At the v2-sregTM level, a (100)-oriented Al3 Ir1 surface (P4_2/mnm) (t_film = 13.1 Å) shows an electron work function of 4.4 eV.
According to HSE06, a (11-20)-oriented In1 Sn1 surface (P-6m2) (t_film = 4.9 Å) (remark: doubtful: the cells may differ in a second way, such as a distortion that only some of them made, so their differences needn't come from the stated change) has an electron work function of 4.0 eV.
At the HSE06 level, a (001)-oriented Cu1 Hf1 Si4 Zr1 surface (Cmcm) (t_film = 9.1 Å) shows an electron work function of 4.4 eV.
At the PBEsol level, a (100)-oriented slab of Al3 Ti2 Zn1 (roughly 8 angstroms thick, using the ordered phase's crystallographic axes) shows an electron work function of 4.2 eV.